DFT results

Ga$_{4}$SnO$_{7}$ (Pmn2$_{1}$), point defect Cl$_\text{O}$, Wyckoff site 4b, x = 0.14, y = 0.18, z = 0.65, growth conditions minimizing the defect formation energy | r2SCAN with HSE06 band edges | formation energy with Fermi level in mid gap 0.09 eV
tetragonal BaTiO$_{3}$, point defect Ru$_\text{Ti}$, at the allowed chemical potentials that minimize its formation energy | r2SCAN with HSE06 band edges (remark: By its imaginary polar vibration the perfect crystal would distort at 0 K, and these numbers are for the undistorted form) | formation energy with Fermi level in mid gap -0.11 eV
Ca$_{3}$Al$_{2}$O$_{6}$ (I4/mmm), point defect La$_\text{Ca}$, 4e site at (0, 0, 0.18), most favorable growth conditions for the defect | r2SCAN with HSE06 band edges | formation energy with Fermi level in mid gap -0.53 eV
YScO$_{3}$ (Ibca), point defect Mg$_\text{Sc}$, Wyckoff site 8b, x = 0.25, y = 0.25, z = 0.25, growth conditions minimizing the defect formation energy | r2SCAN with HSE06 band edges | formation energy with Fermi level in mid gap 0.10 eV
Ba3W2O9 (R-3c), interstitial Ba, in the growth that favours it most | r2SCAN with HSE06 band edges | formation energy with Fermi level in mid gap 3.91 eV
Lu$_{4}$Zr$_{3}$O$_{12}$ (P1), point defect Nb$_\text{Zr}$, 1a site (0.39, 0.69, 0.86), most favorable growth conditions for the defect | r2SCAN with HSE06 band edges | formation energy with Fermi level in mid gap -0.85 eV
Lu(SeO$_{3}$)F (P2$_{1}$/m), point defect Hf$_\text{Lu}$, at the allowed chemical potentials that minimize its formation energy | r2SCAN with HSE06 band edges | formation energy with Fermi level in mid gap 1.12 eV
SrHfSi3O9 (P-6c2), Al on Si's site, in the growth that favours it most | r2SCAN with HSE06 band edges (remark: further charges may be stable) | formation energy with Fermi level in mid gap 0.68 eV
HfSnO4 (Cmmm), Sn on Hf's site, in the growth that favours it most | r2SCAN with HSE06 band edges | formation energy with Fermi level in mid gap 0.02 eV
BiI$_{3}$ (P$\bar{3}$1m), point defect Gd$_\text{Bi}$, at the chemical potentials of the host's decomposition phases | r2SCAN+rVV10 with HSE06 band edges | formation energy with Fermi level in mid gap 0.04 eV
YScO2Se (P21/m), Mn on Sc's site, in the growth that favours it most | r2SCAN with HSE06 band edges | formation energy with Fermi level in mid gap 0.99 eV
Y2O2Te (I4/mmm), F on O's site, in the growth that favours it most | r2SCAN with HSE06 band edges (remark: further charges may be stable) | formation energy with Fermi level in mid gap -0.76 eV
wolframite-type InVO$_{4}$ (P2/c), point defect In$_\text{i}$, at the allowed chemical potentials that minimize its formation energy | r2SCAN with HSE06 band edges (remark: further charges may be stable) | formation energy with Fermi level in mid gap 0.55 eV
β-Si3N4 (P63/m), Gd on Si's site, in the growth that favours it most | r2SCAN with HSE06 band edges | formation energy with Fermi level in mid gap 3.76 eV
ScAl7N8 (Cm), Mg on Sc's site, in the growth that favours it most | r2SCAN with HSE06 band edges (remark: further charges may be stable) | formation energy with Fermi level in mid gap -0.56 eV
BeAl$_{2}$SiN$_{4}$ (I$\bar{4}$2m), point defect Ti$_\text{Al}$, at the allowed chemical potentials that minimize its formation energy | r2SCAN with HSE06 band edges (remark: further charges may be stable) | formation energy with Fermi level in mid gap 0.78 eV